Crystal	Symmetry	System	Functional	Remark	Result	lab value
Al2PSb (11-20) surface	P3m1, No. 156	6.1 Å thick	PET-OMat-S (machine-learned potential)	-	surface energy 0.52 J/m2	-
NiCdO2	-	2D form	PBEsol	doubtful: it includes the strain energy of another functional's geometry	energy of mixing from NiO and CdO as such sheets 251.7 meV/atom	-
Mo3TiN2	Imm2, No. 44	-	r2SCAN	-	lattice constant a 4.239 Å; lattice constant b 4.261 Å; lattice constant c 7.924 Å; density 8.441 g/cm³; mean distance to the nearest neighbour 2.092 Å; shortest distance between two atoms 2.059 Å	-
SnGeSiN4	Pm, No. 6	Bi_Ge defect (site 2 of 2), substitution level 1/4	PBE0	-	theoretical widest gap near the Fermi level 0.818 eV; theoretical gap between filled and empty levels 0.000 eV	-
RuW	R-3m, No. 166	-	r2SCAN+SOC	doubtful: it includes the strain energy of another functional's geometry	formation energy 0.19 eV/atom	-
eta-Zn2Mg (10-10) surface	-	8.9 Å thick	r2SCAN	-	theoretical band gap 0.00 eV	bulk Zn2Mg (P63/mmc): band gap 0 eV (metallic, no gap)
HgMg3STe3 (11-20) surface	P3m1, No. 156	6.7 Å thick	PW91	-	theoretical band gap 2.21 eV	-
Li4SSe	R-3m, No. 166	-	HSE06	-	theoretical band gap 3.90 eV	-
GeSb2Se4	R3m	Sn substituting for Sb (site 1 of 2), 1 in 8	rev-vdW-DF2	-	lattice constant a 4.006 Å; lattice constant c 38.94 Å; mean distance from the doped site to its 6 nearest neighbours 2.950 Å; change in volume per atom -0.797 %	-
WMo3Te8	Pmm2	neutral Mo vacancy (site 2 of 3), 24-atom cell, from the pure elements	r2SCAN	doubtful: it includes the strain energy of another functional's geometry	formation energy 3.30 eV	-
Al4GaPSb4	R3m, No. 160	-	MACE-MPA-0+D3(BJ) (machine-learned potential)	-	elastic constant C44 23.94 GPa; Poisson's ratio (Hill average) 0.318; Vickers hardness (empirical estimate) 4.017 GPa; longitudinal speed of sound in a polycrystal 4.813 km/s; transverse speed of sound in a polycrystal 2.487 km/s; elastic Debye temperature 276.8 K	-
WMo2SeS5	-	2D form	GLLB-SC	-	theoretical band gap 2.30 eV	-
InBi	F-43m	(110) surface, 11.9 Å film	PBEsol	-	mean distance to the nearest neighbour 2.897 Å; distance between the film's outermost nuclei 10.07 Å; shortest distance between two atoms 2.878 Å	-
GaAlP2 (11-20) surface	P3m1, No. 156	7.8 Å thick	PBEsol	-	ionization energy 5.62 eV	-
Zr3CN2	P-3m1, No. 164	-	PBEsol	-	volume 12.1 Å³/atom	-
Cu	-	thin (110)-oriented layer, approximately 8 Å thick	LDA	-	work function 4.82 eV	-